Simulation summary

Calculations on the H-decorated Σ3(111)/[1-10] coherent twin GB in fcc-Cu (interstitial, 3.01 solute atoms per nm²) with r²SCAN (remark: the solute's site lies off the boundary plane) yield a nearest-neighbor H-Cu distance (shortest) of 1.82 Å, a Bader-analysis charge state of the hydrogen solute (negative = electrons gained) of -0.28 e and a grain boundary expansion relative to the clean boundary, measured along the boundary normal of 0.04 Å.